ZrCl₄ on unpassivated NiSi(010) in Pnma notation (short axis = b), associative (non-dissociative) adsorption at 0.89 nm⁻²
functional: r2SCAN+rVV10
remark: the thin slab distorts; the surface is metastable, as it has a lower form; a bond of the surface opens
shortest interfacial Zr-Si bond, adsorbate Zr to substrate Si: 2.80 angstrom
shortest interfacial Zr-Ni bond, adsorbate Zr to substrate Ni: 2.87 angstrom
shortest interfacial Cl-Ni bond, adsorbate Cl to substrate Ni: 2.29 angstrom
shortest interfacial Cl-Si bond, adsorbate Cl to substrate Si: 2.18 angstrom
largest Δd(Zr-Cl) on adsorption: 0.353 angstrom

Cu(111) with adsorbed CH₂NH
functional: optB88-vdW//rev-vdW-DF2
remark: the same calculation in rev-vdW-DF2 missed its lab check on binding energies
Gibbs adsorption energy within the harmonic approximation at 200 °C and 10 Pa: 0.42 eV
Gibbs adsorption energy within the harmonic approximation at 300 °C and 10 Pa: 0.65 eV
Gibbs adsorption energy within the harmonic approximation at 400 °C and 10 Pa: 0.87 eV

B2 ScPt (space group #221)
functional: RPBE + Boltzmann transport with electron-phonon scattering
remark: the same calculation in r2SCAN missed its lab check; the lattice has imaginary phonons at 295 K in one or more functionals; the phonons aren't converged
ρ_ph(295 K): 18.7 μΩ·cm
electron mean free path at 295 K, ρλ/ρ_ph: 4.14 nm

hexafluoroacetylacetone (enol) adsorbed on amorphous SiO2 with 4.1 Si-CH3 per nm², associative (non-dissociative) adsorption at 0.69 nm⁻²
functional: RPBE-D3//r2SCAN+rVV10
remark: not checked against measurements; one small patch, and a learned potential made the glass; at best metastable, as a reacted form is lower in r2SCAN+rVV10
adsorption energy, defined as E(adsorbate/surface) − E(surface) − E(free adsorbate): -0.33 eV

Ru(dmbd)(CO)₂(g) + SiH₂Cl₂(g) → Ru(SiH₂Cl)(dmbd)Cl(CO)₂(g) (oxidative addition), dmbd: 2,3-dimethylbutadiene
functional: ωB97M-V//ωB97X-D3(BJ)
remark: this method missed its lab check on activation energies; part of the path wasn't followed, so the barrier may be higher
activation enthalpy at 298 K relative to the separated reactants on the singlet surface: -9.6 kJ/mol

SiH2(NHtBu)2 adsorbed on bare monoclinic HfO2(-111), associative (non-dissociative) adsorption at 0.76 nm⁻²
functional: r2SCAN+rVV10
remark: at best metastable, as a reacted form is lower in r2SCAN+rVV10
net charge of the adsorbed species by Bader partitioning: 0.22 e
shift in the local vacuum level above the surface upon adsorption: -0.75 eV

α-AlF₃(01-12) decorated with a single added AlF₃ unit, ligand transfer F* + HCl → Cl* + HF, which hands Cl to the added Al atom (originally bonded to 5 F), surface unit cell of 1.92 nm²
functional: RPBE//r2SCAN+rVV10
remark: r2SCAN+rVV10 missed its lab check on barriers; a higher saddle may lie on the way; the barrier may be largely the molecule's release from another site
intrinsic barrier from the adsorbed state: 1.19 eV
energy of the transition state relative to the isolated reactants: 0.85 eV
barrier for the reverse step, starting from the adsorbed products: 0.57 eV

Si dangling bond (backed by two O and one Si) with added H near the interface of SiO2 on Si(110), z = 1.4 Å into amorphous SiO₂, with z = 0 at interface 1
functional: DFT-HSE06
remark: one site in one model
integrated spin density in charge state 0: 0.00 Bohr magnetons